Simulation summary

When tetragonal Au₂Ag [I4/mmm] is calculated with LDA (VWN)+SOC, the near-Fermi-level density of states (DOS, window half-width ≈ 0.2 eV) is 0.290 states/eV per atom and the mean carrier speed at the Fermi energy is 11.49 10⁵ m/s.
We ran WC on orthorhombic MgZnSSe [Pmm2] and found that its calculated band gap Eg is 1.92 eV.
When orthorhombic La₂Ga₂O₂Se₃S [Pmc2₁] is calculated with SevenNet-0 (machine-learned potential), the V/N is 20.3 Å³ per atom.
When rhombohedral Pb₃Cd₂S₂Se₃ [R3m] is calculated with LDA, the lowest optical-branch frequency at the BZ center (negative for an imaginary mode) is 37.78 cm⁻¹.
We ran TM on tetragonal Mg₂ZnO₃ [I4/mmm] (+0.8% strain applied along the [001] axis) and found that its total energy per atom referenced to zero strain is 0.388 meV atom⁻¹ and its axial stress under uniaxial loading (tensile positive) is 1.832 GPa.
We ran HSE06 on TaRuFeZn [F-43m] and found that its calculated band gap Eg is 0.00 eV.
We ran PBEsol on trigonal Ge₃Si [P-3m1] and found that its lowest optical-branch frequency at the BZ center (negative for an imaginary mode) is 51.73 cm⁻¹, its mean κ_lat (T = 300 K) is 37.18 W m-1 K-1, its κL perpendicular to c at room temperature is 42.21 W m-1 K-1 and its lattice thermal conductivity (κxx + κyy + κzz)/3 at room temperature with one isotope per element is 41.05 W m-1 K-1.
When tetragonal Hf₄Fe [I4/m] (pressurized to 6 GPa) is calculated with PBEsol, the near-Fermi-level density of states (DOS, window half-width ≈ 0.2 eV) is 1.033 states/eV per atom, the DOS spin polarization near EF is 4.28 % and the maximum local spin moment is 0.316 μB.
We ran MACE-MPA-0 (machine-learned potential) on orthorhombic BaAgSnSb [Cmcm] (same cell size and shape as BaCuSnSb) and found that its lowest optical-branch frequency at the BZ center (negative for an imaginary mode) is -34.07 cm⁻¹.
When orthorhombic Zn₂SbTe [Amm2] is calculated with LDA+SOC, the near-Fermi-level density of states (DOS, window half-width ≈ 0.2 eV) is 0.337 states/eV per atom and the mean carrier speed at the Fermi energy is 7.842 10⁵ m/s.
When rhombohedral Co₄Sb₄TeSe₃ [R3] is calculated with PBEsol, the hole effective mass (harmonic mean over directions) is 0.376 mₑ, the G_VRH is 81.70 GPa, the modulus of elasticity (Hill average) is 199.8 GPa, the elastic constant C11 is 227.9 GPa, the elastic constant C12 is 65.83 GPa and the elastic constant C13 is 71.83 GPa.
We ran HSE06 on cubic NaCuS [F-43m] and found that its calculated band gap Eg is 1.58 eV.
When monoclinic CdBeSSe [Cm] is calculated with r2SCAN, the V/N is 20.9 Å³ per atom.
When cubic LiTiRhSi [F-43m] is calculated with PBEsol, the effective mass of electrons is 0.72 mₑ.
We ran HSE06 on double perovskite Ba₂YSbO₆ and found that its V/N is 14.9 Å³ per atom.
We ran LDA on hexagonal Hf₂S [P6₃/mmc] and found that its V/N is 18.4 Å³ per atom.
We ran PBEsol on Na2HPS4 [P1] and found that its effective mass of electrons is 0.99 mₑ.
We ran DD-r²SCANH+SOC on monoclinic AlGaTe₃ [P2₁/m] and found that its calculated Eg (direct) is 1.480 eV.
We ran r2SCAN on monoclinic SnTaNbO₆ [Cm] ((001) in-plane biaxial strain of +1%) and found that its lowest optical-branch frequency at the BZ center (negative for an imaginary mode) is -82.39 cm⁻¹.
We ran PBEsol on tetragonal Pb₂SeTe [P4/nmm] and found that its V/N is 31.0 Å³ per atom.
We ran PET-MAD-S 1.6 (machine-learned potential) on monoclinic Ta₃NbAs₂P₂ [Cm] and found that its E_f is -0.86 eV atom⁻¹.
We ran r2SCAN on monoclinic HfTi₅Mo₂Ga₄ [C2/m] ((001) in-plane biaxial strain of +1.6%) and found that its longest center-to-vertex distance in the Hf coordination polyhedron is 3.468 Å and its ε⊥ (normal to the (001) plane) is -1.107 %.
When B2NP [Pmc21] is calculated with PET-OMAD-S (machine-learned potential), the lowest optical-branch frequency at the BZ center (negative for an imaginary mode) is 249.9 cm⁻¹.
When cubic MgInBi [F-43m] is calculated with PBEsol, the K0 is 40 GPa.